Within r²SCAN, the O-doped Σ7 (321)[-111] symmetric tilt grain boundary of bcc Mo (1.08 solute atoms/nm²) (remark: this method missed its lab check) is found to have a lowest segregation energy E_seg,min with respect to the most stable solute site in bulk Mo (negative if bound) of -2.42 eV.